Formula & Space group & Theory & Bulk modulus [GPa] \\
\hline
monoclinic Y$_5$Se$_7$ & C2/m & PBEsol & 70 \\
tetragonal In$_2$Y$_4$N & I4/mmm & r²SCAN & 71 \\
trigonal ordered Hf$_{1.5}$Ti$_{0.5}$InC & P3m1 & r²SCAN & 137 \\
monoclinic ZrS$_3$ & P2$_1$/m & r²SCAN+rVV10 & 43 \\
tetragonal SnGe$_2$O$_6$ & P4$_2$/mnm & r²SCAN+rVV10 & 240 \\
rhombohedral Pt$_2$Sr$_3$ & R$\bar{3}$ & r²SCAN+rVV10 & 41 \\
Co13Ni16 & I-43m & r²SCAN & 215 \\
V2WCr & Immm & r²SCAN & 245 \\
tetragonal ordered Hg$_{0.5}$Zn$_{0.5}$SiAs$_2$ & I$\bar{4}$ & r²SCAN+rVV10 & 75 \\
monoclinic Cu$_2$Nd$_4$O$_7$ & C2/m & r²SCAN+U & 126 \\
monoclinic Zn$_3$AuCa$_2$ & Cm & r²SCAN & 58 \\
orthorhombic TbNdS$_3$ & Pnma & r²SCAN & 84 \\